Calculated properties

AlIrF6 in R-3 by r2SCAN → electron density-of-states effective mass 9.1 m_e, CB effective density of states at room temperature 6.9e+20 per cm³, gap to the next-higher conduction band 0.21 eV, valence-band hole effective mass 22 m_e, m_dh* 33 m_e, effective density of states at the valence band edge at room temperature 4.7e+21 per cm³
half-Heusler ScAuPb by r2SCAN → electron density-of-states effective mass 1.7 m_e, CB effective density of states at room temperature 5.4e+19 per cm³, gap to the next-higher conduction band 1.10 eV, valence-band hole effective mass 0.47 m_e, m_dh* 1.6 m_e, effective density of states at the valence band edge at room temperature 5.3e+19 per cm³
RbNaZnS2 in C2/c by r²SCAN+rVV10 → electron density-of-states effective mass 0.28 m_e, CB effective density of states at room temperature 3.8e+18 per cm³, gap to the next-higher conduction band 1.01 eV, valence-band hole effective mass 1.9 m_e, m_dh* 2.2 m_e, effective density of states at the valence band edge at room temperature 8.4e+19 per cm³
Na2TlCrF8 in Cmmm, #65 by r²SCAN+U → electron density-of-states effective mass 1.1 m_e, CB effective density of states at room temperature 2.8e+19 per cm³, CB1–CB2 separation within the CBM spin channel 0.16 eV, valence-band hole effective mass 42 m_e, m_dh* 15 m_e, effective density of states at the valence band edge at room temperature 1.4e+21 per cm³
Na2MnZr2Te6 in C2/m, #12 by r²SCAN+rVV10 → electron density-of-states effective mass 2.5 m_e, CB effective density of states at room temperature 1e+20 per cm³, CB1–CB2 separation within the CBM spin channel 0.01 eV, valence-band hole effective mass 0.58 m_e, m_dh* 1.3 m_e, effective density of states at the valence band edge at room temperature 3.7e+19 per cm³
double perovskite Cs2NaSmCl6 by r²SCAN+rVV10 → electron density-of-states effective mass 3.7 m_e, CB effective density of states at room temperature 1.8e+20 per cm³, gap to the next-higher conduction band 0.00 eV, valence-band hole effective mass 2.5 m_e, m_dh* 9.1 m_e, effective density of states at the valence band edge at room temperature 6.9e+20 per cm³
Ra2MnCl6 in P2_1/c, #14 by r²SCAN+U+rVV10 → electron density-of-states effective mass 3.0 m_e, CB effective density of states at room temperature 1.3e+20 per cm³, CB1–CB2 separation within the CBM spin channel 0.14 eV, m_dh* 22 m_e, effective density of states at the valence band edge at room temperature 2.7e+21 per cm³, VB1–VB2 splitting in the spin channel of the VBM 0.17 eV
Na4Pd3O8 in R-3m, #166 by r2SCAN → electron density-of-states effective mass 4.8 m_e, CB effective density of states at room temperature 2.6e+20 per cm³, gap to the next-higher conduction band 0.05 eV, valence-band hole effective mass 5.1 m_e, m_dh* 10 m_e, effective density of states at the valence band edge at room temperature 8e+20 per cm³
Bi6Ti3WO18 in P1 by r2SCAN → electron density-of-states effective mass 2.3 m_e, CB effective density of states at room temperature 8.9e+19 per cm³, gap to the next-higher conduction band 0.25 eV, valence-band hole effective mass 6.6 m_e, m_dh* 8.7 m_e, effective density of states at the valence band edge at room temperature 6.5e+20 per cm³
InNbF6 in R-3, #148 by r2SCAN → electron density-of-states effective mass 16 m_e, CB effective density of states at room temperature 1.6e+21 per cm³, gap to the next-higher conduction band 0.01 eV, valence-band hole effective mass 1.7 m_e, m_dh* 3.4 m_e, effective density of states at the valence band edge at room temperature 1.6e+20 per cm³
Na3Cr3SnO8 in R-3m, #166 by r²SCAN+U → electron density-of-states effective mass 3.6 m_e, CB effective density of states at room temperature 1.7e+20 per cm³, CB1–CB2 separation within the CBM spin channel 0.13 eV, valence-band hole effective mass 7.5 m_e, m_dh* 5.2 m_e, effective density of states at the valence band edge at room temperature 2.9e+20 per cm³
Rb2KCdF5 in Immm, #71 by r2SCAN → electron density-of-states effective mass 0.53 m_e, CB effective density of states at room temperature 9.7e+18 per cm³, gap to the next-higher conduction band 2.45 eV, valence-band hole effective mass 1.9 m_e, m_dh* 6.7 m_e, effective density of states at the valence band edge at room temperature 4.4e+20 per cm³
Bi2MgTe4 in R-3m, #166 by r²SCAN+rVV10 → electron density-of-states effective mass 0.60 m_e, CB effective density of states at room temperature 1.2e+19 per cm³, gap to the next-higher conduction band 0.36 eV, valence-band hole effective mass 0.48 m_e, m_dh* 0.43 m_e, effective density of states at the valence band edge at room temperature 7.2e+18 per cm³
Cs2BiWO4(PO4) in Ibca, #73 by r2SCAN → electron density-of-states effective mass 2.4 m_e, CB effective density of states at room temperature 9.2e+19 per cm³, gap to the next-higher conduction band 0.07 eV, valence-band hole effective mass 2.1 m_e, m_dh* 6.7 m_e, effective density of states at the valence band edge at room temperature 4.4e+20 per cm³
CaAg2TiS4 in I-42m, #121 by r2SCAN → electron density-of-states effective mass 1.1 m_e, CB effective density of states at room temperature 2.7e+19 per cm³, gap to the next-higher conduction band 0.47 eV, valence-band hole effective mass 1.2 m_e, m_dh* 1.8 m_e, effective density of states at the valence band edge at room temperature 6.2e+19 per cm³
α-Li3Sc2(PO4)3 by r2SCAN → electron density-of-states effective mass 16 m_e, CB effective density of states at room temperature 1.7e+21 per cm³, gap to the next-higher conduction band 0.00 eV, valence-band hole effective mass 4.7 m_e, m_dh* 3.8 m_e, effective density of states at the valence band edge at room temperature 1.9e+20 per cm³